formula  system  theory  mean Al-C bond length [Å]  mean Al-N bond length [Å]  shortest intermolecular H-H contact [Å]  shortest intermolecular C-H contact [Å]  shortest intermolecular C-C contact [Å]
solid Al2(tmeda)(Me)6  molecular crystal, space group P21/c, 2 formula units per primitive cell  rev-vdW-DF2  1.995  2.087  2.20  2.77  3.73